We ran HSE06-D3(BJ)//r²SCAN+rVV10 on the reaction [C8H18O3P]* + Ru(tmm)(CO)3 → [C8H18O3P]Ru(tmm)(CO)2* + CO (Ru(tmm)(CO)3 = tricarbonyl(trimethylenemethane)ruthenium) at a full inhibitor layer of octylphosphonic acid (bound by OctPO3H2 + OH* → PC8H18O3* + H2O; 0.7 per nm²) on methylated a-SiO$_{2}$ (SiOCH model) with 2.8 Si-CH$_{3}$ and 1.4 OH per nm² (1.45 nm² cell) (remark: not checked against measurements; one patch of a glass that a learned potential made; the slab may have a lower form) and found that its reaction energy (from the separated reactants to the adsorbed products) is 0.89 eV.

When the reaction Hf(NEtMe)4 → C12H31HfN4* + H* (by C-H scission; Hf(NEtMe)4 = tetrakis(ethylmethylamido)hafnium) at a full inhibitor layer of butanethiol (bound by BuSH → C4H9* + S* + ½ H2; 2.7 per nm²) on bare W(110) slab (1.48 nm² cell) is calculated with optB88-vdW//r²SCAN+rVV10 (remark: not checked against measurements; a product has no bond to the surface, and might desorb; the inhibitors move aside, over an unknown barrier), the reaction energy (from the separated reactants to the adsorbed products) is -0.66 eV.

When N$_{2}$H$_{4}$(ads) → NH$_{2}$NH(ads) + H(ads) on MeCp-covered Ir(111) (1.2 MeCp/nm²) (1.61 nm² cell) is calculated with rev-vdW-DF2 (remark: not checked against measurements), the reaction energy (each species adsorbed separately) is -0.22 eV.

When the reaction Si-H + H2O → Si-OH + H2 of one molecule with one Si-H bond in a-Si:H supercell of composition H$_{12}$Si$_{108}$ (hydrogen atomic fraction 10%) (at one 1.5 Å bond picked for a low transition state, with the attacked Si bonded to H at 1.50, Si at 2.32, Si at 2.37 and Si at 2.38 Å, and the leaving H to 1 Si) is calculated with rev-vdW-DF2 on r²SCAN+rVV10 geometries (remark: the same calculation in r2SCAN+rVV10 missed its lab check on reaction energies; a learned potential made the glass; some cells of the glass have a lower form), the reaction energy (from the free gas and the empty glass, with the by-product removed to the gas, negative if favourable) is -0.62 eV.

When the reaction CH3NH2* → CH3NH* + H* on Si-terminated C54-TiSi2(111) is calculated with rev-vdW-DF2 (remark: not checked against measurements), the reaction energy (each species adsorbed separately) is -0.36 eV.

When the reaction HfCl4 → HfCl3* + Cl* at a full inhibitor layer of benzotriazole (bound by benzotriazole → C6H4N3* + ½ H2; 4.7 per nm²) on bare Cu(111) (1.48 nm² cell) is calculated with rev-vdW-DF2//r²SCAN+rVV10 (remark: not checked against measurements), the reaction energy (from the separated reactants to the adsorbed products) is 2.31 eV.

When the reaction cyclo[CH(CH(CH3)2)CH2CH2CH(CH3)CH2CH2]* → cyclo[C(CH(CH3)2)CH2CH2CH(CH3)CH2CH2]* + H* on Ru(0001) is calculated with rev-vdW-DF2 (remark: not checked against measurements), the reaction energy (each species adsorbed separately) is 0.18 eV.

We ran r²SCAN+rVV10//rev-vdW-DF2 on the elementary step CH$_{3}$OH* → CH$_{2}$OH* + H* on the Ni-terminated (100) surface of δ-Ni$_{2}$Si (axes b < a < c) (remark: not checked against measurements) and found that its reaction energy (each species adsorbed separately) is 0.41 eV.

We ran rev-vdW-DF2 on the reaction CH3NH2* → CH2NH2* + H* on Al/Sc-terminated Al3Sc(111) (remark: not checked against measurements) and found that its reaction energy (each species adsorbed separately) is 0.14 eV.

We ran r²SCAN+rVV10 on the reaction OH* + MeSO3H → O3SMe* + H2O (MeSO3H = methanesulfonic acid) on amorphous HfO$_{2}$ surface with an OH density of 6.7 nm⁻² (1.19 nm² cell) (remark: not checked against measurements; one patch of a glass that a learned potential made) and found that its reaction energy (from the separated reactants to the adsorbed products) is -2.15 eV and its reaction energy (from the separated reactants to the separated products, with the surface annealed) is -0.79 eV.

We ran RPBE//rev-vdW-DF2 on the reaction Al(N(CH3)2)(CH3)* → Al(N(CH3)2)* + CH3* on Mo(110) (remark: this method puts whole depositions too far uphill) and found that its reaction energy (each species adsorbed separately) is 0.14 eV.

When the reaction Ir(cod)* → Ir(cyclo[CCH2CH2CHCHCH2CH2CH])* + H* on Si-terminated IrSi(011) (axes b < a < c) (cod: 1,5-cyclooctadiene) is calculated with r²SCAN+rVV10//rev-vdW-DF2 (remark: this method puts whole depositions too far uphill), the reaction energy (each species adsorbed separately) is 0.05 eV.